First-principles data

| Compound | Symmetry | Case | Functional | Remark | Surface formation energy [J m⁻²] |
|---|---|---|---|---|---|
| Cs₂InCrI₆ | Fm-3m | (110) slab, 8.3 Å thick layer | r²SCAN | not the ground state | 0.1 |
| Y₃PtPd₂Sn₃ | P-62m | (10-10) slab, 12.9 Å thick layer | PET-MAD-S 1.6 (machine-learned potential) | - | 1.3 |
| CaYCuTe₃ | P2₁/m | (010) slab, 8.4 Å thick layer | HSE06 | - | 0.6 |
| Ca₈Mg₂Rh | C2/m | (001) slab, 13.4 Å thick layer | r2SCAN-L | doubtful: it includes the strain energy of another functional's geometry | 0.5 |